[HSE06] normal near-interfacial Si-Si bond (F added) in SiO2-on-Si(001) model 3, at a depth of 1.6 Å in the Si from interface 1 (remark: one site in one model; the passivant doesn't stay bonded at the defect; the defect moves or rebonds away from this site; this method missed its lab check): isotropic Si-29 hyperfine coupling constant of the atom with the largest spin density, charge state 0 = -228.9 MHz
[HSE06] missing C atom near the interface of SiO2 on the polar faces of 4H-SiC, C-terminated (000-1) 4H-SiC/SiO2 interface 2, site 0.6 Å from it on the 4H-SiC side, bonded to 4 Si (remark: one site in one model; this method missed its lab check): isotropic Si-29 hyperfine coupling constant of the atom with the largest spin density, charge state -1 = -384.3 MHz
[HSE06] near-interface H interstitial in Si4O5N2/Si(001), 8.2 Å from interface 2 into the Si, q = +1: bonded to 2 Si, q = -1: bonded to 1 Si (remark: one site in one model; this method missed its lab check): isotropic Si-29 hyperfine coupling constant of the atom with the largest spin density, charge state 0 = -124.0 MHz
[HSE06] vacant N site near the interface of SiO2 on Si3N4, d = 4.6 Å from interface 1 into a-Si3N4, local coordination 3 × Si (remark: one site in one model; this method missed its lab check): isotropic Si-29 hyperfine coupling constant of the atom with the largest spin density, charge state +2 = -412.3 MHz